Calculated properties

Crystal  System  Method  Remark  Relative enthalpy at 298 K (vs. separated reactants) [kJ mol⁻¹]
product complex of the vapor-phase ligand redistribution Mo(CH3)2Cl2 + Al(CH3)3 → Mo(CH3)3Cl + Al(CH3)2Cl  multiplicity = 3  r2SCAN-D4//ωB97X-D3(BJ)  not checked against measurements  -98.8
reactant complex of the gas-phase oxidative addition Rh(hfac)(CO) + CH3OH → RhH(CH3O)(hfac)(CO)  singlet; hfac: hexafluoroacetylacetonate  r2SCAN-D4//ωB97X-D3(BJ)  not checked against measurements  -133.4
NiCl2···SiCl2 reactant complex on the gas-phase insertion pathway to Ni(SiCl3)Cl  multiplicity = 3  PBE0-D3(BJ)//ωB97X-D3(BJ)  not checked against measurements  -125.6
pre-reaction complex of the gas-phase protolysis Ga(CH3)3 + HN(CH3)2 → Ga(N(CH3)2)(CH3)2 + CH4  calculated as a singlet  PW6B95-D3(BJ)//ωB97X-D3(BJ)  not checked against measurements  -80.6
intermediate complex in the ligand exchange CuI + Al(CH3)2Cl → CuCl + Al(CH3)2I in the gas phase  singlet state, old and new bonds both present  PBE0-D3(BJ)//ωB97X-D3(BJ)  not checked against measurements  -148.5
intermediate of the gas-phase ligand exchange Ir(Me-amd)(CO)2 + AlCl3 → IrCl(CO)2 + Al(Me-amd)Cl2  singlet, with both the old and the new bonds; Me-amd: N,N'-dimethylacetamidinate  PW6B95-D3(BJ)//ωB97X-D3(BJ)  not checked against measurements  -163.9
product complex of the gas-phase ligand exchange Sn(N(CH3)2)4 + Zn(C2H5)2 → Sn(N(CH3)2)3(C2H5) + Zn(N(CH3)2)(C2H5)  calculated as a singlet  PBE0-D3(BJ)//ωB97X-D3(BJ)  not checked against measurements  -105.2
reactant complex of the gas-phase addition MoO2Cl2 + SiH3N(CH3)2 → MoO(N(CH3)2)(SiH3O)Cl2  calculated as a singlet  r2SCAN-D4//ωB97X-D3(BJ)  not checked against measurements  -56.1